Calculated properties

metal-insulator-metal stack (amorphous HfO2, TiN(001) electrodes, O excess of 5.2 atoms/nm²), N on O's site (2.1 Å into the amorphous HfO2 from the electrode's outer plane; nearest its centre are N at 0.0 Å, Ti at 1.7 Å and Hf at 2.1 Å) in a stack
functional: PBEsol on r2SCAN geometries
remark: atoms' shifts narrowly missed their lab check; one small model of the interface; the stack has a lower, rebuilt form
defect-induced Ti 2p BE shift in the initial-state approximation (one atom, 1.7 Å from the defect center): -1.01 eV
defect-induced Hf 4f BE shift in the initial-state approximation (one atom, 2.1 Å from the defect center): -0.17 eV
defect-induced Hf 4f BE shift in the initial-state approximation (one atom, 2.8 Å from the defect center): -0.07 eV
defect-induced O 1s XPS binding energy shift in the initial-state approximation for the one atom of the lower-valued of 2 types located 2.8 Å from the center of the defect: -0.14 eV
initial-state O 1s core-level shift (CLS) in binding energy due to the defect for a single atom at 2.8 Å from its centre (higher in value of 2 inequivalent sites there): 0.00 eV
defect-induced N 1s BE shift in the initial-state approximation (one atom, 2.9 Å from the defect center): 0.06 eV